DFT (r2SCAN) run on pyroxene ZnCaGe2O6 finished: 2p-projected electron count per O site in the occupied bands = 5.1, occupied O 2p band centre relative to the VBM = -2.64 eV
DFT (r2SCAN) run on Ir4RhLa2Ge3 (P-4m2) finished: interband imaginary permittivity ε″ at 0.5 eV = 67, interband imaginary permittivity ε″ at 0.75 eV = 34, interband imaginary permittivity ε″ at 1 eV = 32, interband imaginary permittivity ε″ at 1.25 eV = 33, interband imaginary permittivity ε″ at 1.5 eV = 30, interband imaginary permittivity ε″ at 2 eV = 17
DFT (r2SCAN) run on BaGd2PdO5 (P4/mbm) finished: G-modulus = 65.2 GPa, Young's modulus E = 170 GPa, Poisson's ratio = 0.30, ρ_calc = 8.25 g cm⁻³, bulk modulus B = 141 GPa, universal anisotropy index A^U = 0.25
r²SCAN+rVV10 run on NpOCl4 (I4/m) finished: electron band mass = 3.70 m_e
DFT (r2SCAN) run on La2Cu3Au (Fmmm) finished: interband imaginary permittivity ε″ at 0.5 eV = 53, interband imaginary permittivity ε″ at 0.75 eV = 49, interband imaginary permittivity ε″ at 1 eV = 48, interband imaginary permittivity ε″ at 1.25 eV = 40, interband imaginary permittivity ε″ at 1.5 eV = 19, interband imaginary permittivity ε″ at 2 eV = 6.0
DFT (r2SCAN) run on Pd6BAs2 (P21/c) finished: absolute value of the nuclear quadrupole coupling constant of arsenic = 23.2 MHz, highest ν_NQR(As) = 12.5 MHz
hybrid DFT (HSE06) run on AlMnNaF6 (P-31c) finished: calculated Eg (direct) = 6.47 eV
DFT (r2SCAN) run on Pt4Sr2Ge3Si (P-4m2) finished: calculated band gap including spin-orbit coupling = 0.00 eV
DFT (r2SCAN) run on ScAgF4 (P21/c) finished: stiffness matrix element C46 = -13.0 GPa
DFT (r2SCAN) run on La2NiRh3 (R-3m) finished: E_f = -0.65 eV/atom
r²SCAN+rVV10 run on wurtzite HgSe finished: E_f = -0.23 eV/atom [lab value: HgSe (F-43m): formation enthalpy -43.3 kJ/mol]
DFT (r2SCAN) run on NbNiCu (Imm2) finished: 4d-projected electron count per Nb site in the occupied bands = 4.5, normalized first moment of the occupied Nb 4d projected density of states about EF = -2.79 eV, 3d-projected electron count per Ni site in the occupied bands = 8.8, normalized first moment of the occupied Ni 3d projected density of states about EF = -2.14 eV, 3d-projected electron count per Cu site in the occupied bands = 9.6, normalized first moment of the occupied Cu 3d projected density of states about EF = -3.68 eV